Calculated properties

PBEsol gives a (0001) film of MnAu3 (about 9 Å thick, with Cu for the outermost Au) a magnetization M of 1.13 μB per atom.

PBEsol gives FePt2(101) surface (space group I4_1/amd, tetragonal) (film 7.6 angstroms in thickness) a magnetization M of 1.27 μB per atom.

PBEsol gives Cu5Pt3Ni6 (space group Cm) a magnetization M of 0.22 μB per atom.

PBEsol predicts that the (100) surface of MnVSb2O8 (space group Cmmm) (9.7 Å film) has a magnetization M of 0.28 μB per atom.

LDA+U+SOC gives CmCd3O4 (space group Pm-3m, cubic) a magnetization M of 0.82 μB per atom.

r2SCAN predicts that a slab model of the (10-11) surface of Cr2Rh2C (thickness t ≈ 9 Å (ordered-cell indices), Fe substitution at the outermost Cr sites) (remark: doubtful) has a magnetization M of 0.42 μB per atom.

PBEsol gives the (001) surface of Mn2Ge (space group I4/mmm) (18.4 Å film) a magnetization M of 1.08 μB per atom.

PBEsol predicts that CrMnCoSi(110) surface (space group F-43m, cubic) (film 4.0 angstroms in thickness) (remark: doubtful) has a magnetization M of 0.26 μB per atom.